Compound & System & Theory & Remark & Result \\
\hline
elementary step CH$_{3}$C(CH)CH$_{2}$* + * → CH$_{3}$C(CH)CH* + H* on Mo$_{3}$Si(110) with Si termination & - & harmonic transition-state theory on RPBE//rev-vdW-DF2 & - & log10 of the forward rate constant in s⁻¹ at 200 °C 8.9; log10 of the forward rate constant in s⁻¹ at 300 °C 9.8; log10 of the forward rate constant in s⁻¹ at 400 °C 10.4; 300 °C reverse rate constant per site at unit coverages, log10(k/s⁻¹) 8.4 \\
N vacancy in the near-interface region of SiO$_{2}$ on polar-face GaN & 3.9 Å into the GaN from interface 1, the Ga face, (0001), of GaN against SiO2, at a site bonded to 4 Ga & DFT-r2SCAN & one site in one model; the same calculation in HSE06 missed its lab check & +1/0 trap level above the GaN valence band edge 2.24 eV \\
Al,Nb-codoped polar orthorhombic HfO$_{2}$ (Pca2₁) with 6.25% Al and 6.25% Nb on the cation sites & stress-free, one quasi-random Hf28Al2Nb2O64 cell, uniform polarization reversal with the polar and spacer layers swapping roles & r2SCAN+rVV10 & not checked against measurements & polarization switching barrier 50.9 meV per formula unit; energy of the polarization-reversed state with respect to the starting state, for a fixed dopant arrangement 9.8 meV per formula unit; ferroelectric polarization P$_{s}$ along c, half of the total reversal 2P_s 49.2 μC cm⁻² \\
m-HfO$_{2}$ & N in an interstitial position adjacent to N in an interstitial position, charge -2, on the O site with 3 Hf at 2.04 to 2.14 Å, atom: N with 1 N at 1.24 Å and 3 Hf at 2.19 to 2.60 Å, part of the defect & r2SCAN ΔSCF & such values missed their lab check & N 1s core-level shift with respect to N_O in the -1 charge state 3.01 eV; initial-state contribution to the N 1s core-level shift relative to substitutional N on the O site in charge state -1 2.89 eV; core-hole screening contribution to the N 1s binding-energy shift with respect to substitutional N_O with charge -1 0.12 eV \\